DFT results

At the PBEsol ΔSCF on r2SCAN+rVV10 geometries level, a surface Al atom (bonded to 5 O; 1.6 Å below the adsorbate-free surface's top heavy atom) beside reacted WF6 (split into F4W (on Al and O) and 2 × F (on Al)) on bare α-Al2O3(0001) (coverage 0.73 per nm²) (remark: its lab check passed, but had no case like this; its calibration, in a metal, may not carry over; other products may be lower) shows an Al 2p3/2 core ionization energy (relative to the vacuum level of the surface with no adsorbate, calibrated using one experimental peak) of 79.29 eV.